Computed values

F adsorbed on clean Mo(110), coverage 28.6 nm⁻² (lateral cell area of 0.84 nm²) was studied in r2SCAN+rVV10 (remark: a rebuilt layer, which a real surface needn't reach; from a provisional projection), where its mean ICOHP per F-Mo bond, added F with 2 Mo neighbors equals -3.13 eV and its mean fluorine–molybdenum bond order (ICOBI) for added fluorine bound to 2 Mo equals 0.35.
monolayer MoS2 with F_S substitutions at a density of 8.6 nm⁻² (lateral cell area of 1.40 nm²) was studied in r2SCAN+rVV10 (remark: a rebuilt layer, which a real surface needn't reach; from a provisional projection), where its mean ICOHP per F-Mo bond, added F with 3 Mo neighbors equals -1.94 eV and its mean fluorine–molybdenum bond order (ICOBI) for added fluorine bound to 3 Mo equals 0.21.